Computed values

Sc2CrF8 (C2/m) | HISS | highest spin moment of any atom: 3.326 Bohr magnetons
Zn3AsBr2I (Pm), neutral antisite I on the Br sublattice (2-fold site), pure-element reservoirs, 28-atom supercell | SevenNet-l3i5 (machine-learned potential) | ΔEf: 0.42 eV
PtPd9Zn2 (P4/mmm), neutral antisite Pt on the Zn sublattice, pure-element reservoirs, 48-atom supercell | r²SCAN | ΔEf: 1.10 eV
CaCo3V4O12 (Im-3), neutral V vacancy, 40-atom cell | AM05 (remark: doubtful: the cells may be in different spin or electronic states, so their differences needn't come from the stated change) | spin polarisation near the Fermi level: -75.78 % | net spin magnetization integrated over the cell: 15.42 Bohr magnetons | highest spin moment of any atom: 2.439 Bohr magnetons
AgCu8(10-11) (R-3), t_film = 11.3 Å | HSE06 | density of states within about 0.2 eV of the Fermi energy: 0.230 states/eV per atom
Sc2TiGa9 (P4/mmm), neutral interstitial Sc, 24-atom simulation cell | SCAN+rVV10 | density of states within about 0.4 eV of the Fermi energy: 0.390 states/eV per atom
Ta2Rh2In (I4/mmm) | PBEsol | average volume per atom: 16.6 Å³ per atom
K2NaGaH6 (Fm-3m) | PBEsol (remark: doubtful: the cell and its end members may not have kept one structure) | ΔH_mix relative to K3GaH6 (Fm-3m) and Na3GaH6 (Fm-3m): -74.22 meV per atom
CaScNi2Al4 (Amm2), (010) surface, 6.0 Å film | HISS (remark: doubtful: it includes the strain energy of another functional's geometry) | γ_surf: 1.63 J/m²
SrCu2SnSb2 (P-3m1) | r²SCAN | length of lattice vector a: 4.474 Å | unit-cell edge length c: 8.589 Å
CaBi2O6 (P-31m), neutral Bi vacancy, 27-atom cell, from the pure elements | SevenNet-0+D3(BJ) (machine-learned potential) | ΔEf: 6.49 eV
Sr2Ti2AsSbOF2(100) (I4mm), t_film = 6.1 Å | r²SCAN | γ_surf: 1.09 J/m²
LaRhPdGa2(100) (P4/nmm), t_film = 8.7 Å | r²SCAN | work function φ: 3.82 eV
SrPbCa2Zn2S6 (Amm2) | PBEsol (remark: doubtful: the cell and its end members may not have kept one structure) | ΔH_mix relative to PbCaZnS3 (Cmcm) and SrCaZnS3 (Cmcm): 0.245 meV per atom
In7GaP6Sb2 (Cm), neutral P vacancy (site 4 of 4), 32-atom cell, from the pure elements | r2SCAN-L (remark: doubtful: it includes the strain energy of another functional's geometry) | ΔEf: 2.42 eV
spinel magnesium orthogermanate, H dopant on an O site, 1-in-32 replacement | DD-RSH-CAM | calculated occupied-unoccupied gap: 3.506 eV | net spin magnetization integrated over the cell: 1 Bohr magnetons | highest spin moment of any atom: 0.348 Bohr magnetons
LaBr3 (lanthanum(III) bromide), (0001)-cut slab, around 11 angstroms thick, outermost bromine swapped out for iodine | HSE06 | calculated direct band gap: 3.943 eV
Ti2V2GeSi (P4mm) | PBEsol | density of states within about 0.4 eV of the Fermi energy: 0.581 states/eV per atom
Fe3GeTe2 (P63/mmc), neutral Te interstitial, 36-atom cell, from the pure elements | rVV10 | ΔEf: 1.78 eV
MgGeN2 (magnesium germanium nitride) (P21/c), (010) surface plane, t_film = 9.8 Å | HSE12 | E_vac − E_VBM: 6.42 eV
BaLaNO (Pmc21), neutral vacancy on the La sublattice, pure-element reservoirs, 32-atom supercell | HSE06 (remark: doubtful: it includes the strain energy of another functional's geometry) | ΔEf: 7.66 eV
AuAg2In (P4/mmm), neutral interstitial Ne, pure-element reservoirs, 32-atom supercell | PBEsol | ΔEf: 3.95 eV
Ta6GaSb (Pm-3), neutral antisite Sb on the Ta sublattice, pure-element reservoirs, 32-atom supercell | PBEsol | ΔEf: 0.75 eV
YFe2Ge2 (I4/mmm), As substituting for Ge, 10% As | PBEsol (remark: doubtful) | net spin magnetization integrated over the cell: 2.585 Bohr magnetons